Computed values

| crystal | method | remark | log10 k_∞ (s⁻¹), upper bound, 200 °C | log10 k_∞ (s⁻¹), upper bound, 300 °C | log10 k_∞ (s⁻¹), upper bound, 400 °C |
|---|---|---|---|---|---|
| the gas-phase reaction Hf(OMe)3(OiPr) → Hf(OMe)3 + OiPr | a collision-limit estimate on r2SCAN-D4//PBE0-D3(BJ) | not checked against measurements | -30.8 | -21.7 | -15.3 |